DFT results

| Crystal | System | Theory | Isotropic ¹³C hyperfine coupling constant [MHz] | ¹³C anisotropic hyperfine parameter b (A∥ = a + 2b) [MHz] | N↑ − N↓ in the atom's Voronoi cell [electrons] |
|---|---|---|---|---|---|
| 4H-CSi | vacancy–P defect pair (V_C–P_Si), 4H polytype, charge +2, spin 1/2, on the quasi-cubic site of C and the quasi-cubic site of Si, about C3v symmetry, nucleus: C with 4 Si at 1.87 to 1.89 Å, 4.34 Å from the atom with the most spin, mean of 6 alike | DD-PBE0 on HSE06 geometries | 2.69 | 0.70 | 0.006 |